First-principles data

Q: What does DFT-r2SCAN give for thortveitite-type In2Si2O7?
A: The rms displacement along one axis at 298 K (In) is 0.065 Å, the rms displacement along one axis at 298 K (Si) is 0.061 Å and the rms displacement along one axis at 298 K (O) is 0.086 Å.

Task: estimate the r²SCAN+rVV10 result for Ba3P4 (space group Fdd2).
Answer: rms displacement along one axis at 298 K (Ba) 0.111 Å and rms displacement along one axis at 298 K (P) 0.105 Å

Q: What does DFT-r2SCAN give for monoclinic SiP2O7?
A: The rms displacement along one axis at 298 K (Si) is 0.059 Å, the rms displacement along one axis at 298 K (P) is 0.056 Å and the rms displacement along one axis at 298 K (O) is 0.080 Å.

Task: estimate the r²SCAN+rVV10 result for Ga7Te10 (space group R32).
Answer: rms displacement along one axis at 298 K (Ga) 0.118 Å and rms displacement along one axis at 298 K (Te) 0.123 Å

Task: estimate the DFT-r2SCAN result for Hf6N (space group #162).
Answer: rms displacement along one axis at 298 K (Hf) 0.064 Å and rms displacement along one axis at 298 K (N) 0.068 Å

Task: estimate the DFT-r2SCAN result for Ca2MgN2 (space group P21/c).
Answer: rms displacement along one axis at 298 K (Ca) 0.086 Å, rms displacement along one axis at 298 K (Mg) 0.083 Å and rms displacement along one axis at 298 K (N) 0.085 Å

Q: What does r²SCAN+U+rVV10 give for CoO2 (space group #12)?
A: The rms displacement along one axis at 298 K (Co) is 0.069 Å and the rms displacement along one axis at 298 K (O) is 0.079 Å.

Q: What does DFT-r2SCAN give for MgAg5SbO6 (space group #163)?
A: The rms displacement along one axis at 298 K (Ag) is 0.111 Å, the rms displacement along one axis at 298 K (Mg) is 0.085 Å, the rms displacement along one axis at 298 K (Sb) is 0.069 Å and the rms displacement along one axis at 298 K (O) is 0.090 Å.

Q: What does r²SCAN+U+rVV10 give for VOCl (space group #59)?
A: The rms displacement along one axis at 298 K (V) is 0.079 Å, the rms displacement along one axis at 298 K (O) is 0.086 Å and the rms displacement along one axis at 298 K (Cl) is 0.121 Å.

Q: What does r²SCAN+rVV10 give for Tl2TeI6 (space group #14)?
A: The rms displacement along one axis at 298 K (Tl) is 0.234 Å, the rms displacement along one axis at 298 K (Te) is 0.162 Å and the rms displacement along one axis at 298 K (I) is 0.192 Å.

Q: What does r²SCAN+U give for CrScZnO4 (space group #74)?
A: The rms displacement along one axis at 298 K (Zn) is 0.073 Å, the rms displacement along one axis at 298 K (Sc) is 0.066 Å, the rms displacement along one axis at 298 K (Cr) is 0.058 Å and the rms displacement along one axis at 298 K (O) is 0.068 Å.

Task: estimate the DFT-r2SCAN result for WZn2CaN4 (space group #31).
Answer: rms displacement along one axis at 298 K (Ca) 0.095 Å, rms displacement along one axis at 298 K (Zn) 0.083 Å, rms displacement along one axis at 298 K (W) 0.062 Å and rms displacement along one axis at 298 K (N) 0.084 Å

Task: estimate the r²SCAN+rVV10 result for ZnCaBaP2 (space group #36).
Answer: rms displacement along one axis at 298 K (Ba) 0.104 Å, rms displacement along one axis at 298 K (Ca) 0.093 Å, rms displacement along one axis at 298 K (Zn) 0.102 Å and rms displacement along one axis at 298 K (P) 0.090 Å

Task: estimate the r²SCAN+rVV10 result for ordered ZnTe0.25Se0.75 (space group #160).
Answer: rms displacement along one axis at 298 K (Zn) 0.116 Å, rms displacement along one axis at 298 K (Te) 0.103 Å and rms displacement along one axis at 298 K (Se) 0.099 Å

Q: What does DFT-r2SCAN give for MnP-type ZrTe (space group Pnma)?
A: The rms displacement along one axis at 298 K (Zr) is 0.076 Å and the rms displacement along one axis at 298 K (Te) is 0.076 Å.

Task: estimate the r²SCAN+rVV10 result for antiperovskite BiSr3N.
Answer: rms displacement along one axis at 298 K (Sr) 0.108 Å, rms displacement along one axis at 298 K (Bi) 0.098 Å and rms displacement along one axis at 298 K (N) 0.088 Å

Task: estimate the DFT-r2SCAN result for Ga2O5P (space group #2).
Answer: rms displacement along one axis at 298 K (Ga) 0.079 Å, rms displacement along one axis at 298 K (P) 0.060 Å and rms displacement along one axis at 298 K (O) 0.078 Å

Q: What does DFT-r2SCAN give for CaLi2SiO4 (space group #121)?
A: The rms displacement along one axis at 298 K (Li) is 0.100 Å, the rms displacement along one axis at 298 K (Ca) is 0.084 Å, the rms displacement along one axis at 298 K (Si) is 0.063 Å and the rms displacement along one axis at 298 K (O) is 0.083 Å.

Task: estimate the DFT-r2SCAN result for AlFeCo2 (space group #123).
Answer: rms displacement along one axis at 298 K (Co) 0.059 Å, rms displacement along one axis at 298 K (Fe) 0.057 Å and rms displacement along one axis at 298 K (Al) 0.063 Å

Q: What does r²SCAN+U give for CoLa3O6 (space group #36)?
A: The rms displacement along one axis at 298 K (La) is 0.075 Å, the rms displacement along one axis at 298 K (Co) is 0.077 Å and the rms displacement along one axis at 298 K (O) is 0.092 Å.

Task: estimate the DFT-r2SCAN result for BiAgBa3O6 (space group #167).
Answer: rms displacement along one axis at 298 K (Ag) 0.162 Å, rms displacement along one axis at 298 K (Ba) 0.090 Å, rms displacement along one axis at 298 K (Bi) 0.070 Å and rms displacement along one axis at 298 K (O) 0.108 Å

Q: What does r²SCAN+rVV10 give for orthorhombic EuI2 (space group #61)?
A: The rms displacement along one axis at 298 K (Eu) is 0.136 Å and the rms displacement along one axis at 298 K (I) is 0.146 Å.

Task: estimate the DFT-r2SCAN result for ScF3 (space group R-3c).
Answer: rms displacement along one axis at 298 K (Sc) 0.083 Å and rms displacement along one axis at 298 K (F) 0.144 Å

Task: estimate the DFT-r2SCAN result for RhBaSbO6 (space group #149).
Answer: rms displacement along one axis at 298 K (Ba) 0.099 Å, rms displacement along one axis at 298 K (Rh) 0.073 Å, rms displacement along one axis at 298 K (Sb) 0.076 Å and rms displacement along one axis at 298 K (O) 0.099 Å